First-principles data

## LaFeN₂ (lanthanum iron nitride) (space group P3₁21)
r2SCAN results
energy above hull: 0.0 meV/atom
cohesive energy: 5.56 eV/atom
density: 6.26 g/cm³

## Na₂TiOS₂ (space group P2₁/c)
r2SCAN results
static dielectric constant: 7.8

## Y-Pd-Pt-In compound Y₃PdPt₂In₃ (space group P6̄2m)
r2SCAN results
plasma energy: 4.0 eV
root mean square Fermi speed: 0.40 ×10⁶ m/s
coupling weighted logarithmic mean phonon energy: 12 meV
coupling weighted root mean square phonon energy: 14 meV
lambda times mean square phonon energy: 130 meV²
phonon energy below which half of lambda lies: 13 meV

## BaP₁₅ (barium phosphide) (space group P1̄), at a temperature of 600 K
r²SCAN+rVV10 results
frequency below which heat is carried (50%): 43 cm-1
frequency below which heat is carried (90%): 171 cm-1

## ZnTe (space group P6422)
r²SCAN+rVV10 results
formation energy: -0.39 eV per atom
lab value: ZnTe (F-43m): formation enthalpy = -28.1 kcal/mol, or -0.609 eV/atom (298 K)

## columbite-type zinc metavanadate, conduction electrons
r²SCAN+SOC results
remark: The electrons are so heavy that they may hop rather than move in bands, which the calculation assumes
highest power factor over relaxation time (300 K): 7.5 ×10¹⁰ W/(m K² s)
highest power factor over relaxation time (600 K): 12 ×10¹⁰ W/(m K² s)
highest power factor over relaxation time (900 K): 12 ×10¹⁰ W/(m K² s)

## Sc-Ni-Ag compound Sc₂NiAg (space group P4/mmm)
r2SCAN results
superconducting temperature at other mu star (0.10): 1.4 K
superconducting temperature at other mu star (0.16): 0.41 K

## KNd(SO₄)₂ (space group P1̄)
r2SCAN results
rms displacement at 298 K (K, a): 0.152 Å
rms displacement at 298 K (K, b): 0.107 Å
rms displacement at 298 K (K, c): 0.131 Å
rms displacement at 298 K (Nd, a): 0.105 Å
rms displacement at 298 K (Nd, b): 0.086 Å
rms displacement at 298 K (Nd, c): 0.109 Å

## BaS3 (space group P-421m), at 600 K
r²SCAN+rVV10 results
frequency below which heat is carried (50%): 37 cm-1
frequency below which heat is carried (90%): 85 cm-1

## TaIrSi (space group F-43m)
r2SCAN results
rms displacement along one axis at 0 K (Ta): 0.026 Å
rms displacement along one axis at 0 K (Ir): 0.026 Å
rms displacement along one axis at 0 K (Si): 0.045 Å

## ZnSnAsP (space group I2₁2₁2₁)
r2SCAN results
highest phonon frequency: 338 cm-1
highest longitudinal phonon frequency at gamma: 335 cm-1
mean phonon frequency: 188 cm-1
Debye temperature of the mean phonon frequency: 360 K
widest phonon gap: 51 cm-1
zero point energy: 34.9 meV/atom

## Ca3GaN3 (space group P63/m), at 600 K
r2SCAN results
median free path (heat carriers): 23 nm
median speed (heat carriers): 3.9 km/s
median lifetime (heat carriers): 6.0 ps

## Mg₂ScSbO₆ (space group R3)
r2SCAN results
energy above hull: 0.0 meV/atom
cohesive energy: 5.45 eV/atom
density: 4.71 g/cm³
formation energy with spin-orbit coupling: -2.745 eV/atom

## Ag3Mg2SbO6 (space group P3112)
r2SCAN results
highest phonon frequency: 727 cm-1
highest longitudinal phonon frequency at gamma: 727 cm-1
mean phonon frequency: 336 cm-1
Debye temperature of the mean phonon frequency: 644 K
widest phonon gap: 0 cm-1
zero point energy: 62.5 meV/atom

## NiU₂O₆ (nickel uranium oxide) (space group P321), at a temperature of 600 K
r²SCAN+U results
lattice thermal conductivity (a): 2.7 W/(m K)
lattice thermal conductivity (b): 2.7 W/(m K)
lattice thermal conductivity (c): 3.7 W/(m K)

## CsSmSiS4 (space group P212121)
r²SCAN and r²SCAN+rVV10 results
highest polar longitudinal frequency: 587 cm-1

## potassium hexaiodorhenate(IV) (space group P2₁/c)
r²SCAN+rVV10 results
remark: without LO-TO splitting
highest zone-center phonon: 164 cm⁻¹

## Cu-Al compound CuAl (space group Pnma)
r2SCAN results
superconducting temperature at other mu star (0.10): 0.00 K
superconducting temperature at other mu star (0.16): 0.00 K

## Ag₂SnTe₃ (silver tin telluride) (space group Cmc2₁)
r²SCAN+rVV10 results
remark: without LO-TO splitting
highest zone-center phonon: 196 cm⁻¹

## LiLaO₂ (lithium lanthanum oxide) (space group P2₁/c)
r2SCAN results
rms displacement along one axis at 0 K (Li): 0.085 Å
rms displacement along one axis at 0 K (La): 0.032 Å
rms displacement along one axis at 0 K (O): 0.060 Å

## fluoborite (Mg₃(BO₃)F₃), conduction electrons
HSE06+SOC results
Seebeck coefficient at 900 K (doping 1e+18 per cm³): -550 μV/K
Seebeck coefficient at 900 K (doping 1e+19 per cm³): -353 μV/K
Seebeck coefficient at 900 K (doping 1e+20 per cm³): -168 μV/K

## Zn2AlO2N (space group Cmc21)
r2SCAN results
refractive indices for light polarised (along a): 2.025
refractive indices for light polarised (along b): 2.025
refractive indices for light polarised (along c): 2.043

## beta-trilithium phosphate
r2SCAN results
powder d: 0.17 pm/V
largest d with pump and harmonic polarised alike: 0.26 pm/V
Miller ratio: 0.057 pm/V

## Ag₃Zn₄F₁₂ (silver zinc fluoride) (space group Im3̄)
r2SCAN results
rms displacement along one axis at 0 K (Ag): 0.046 Å
rms displacement along one axis at 0 K (Zn): 0.042 Å
rms displacement along one axis at 0 K (F): 0.069 Å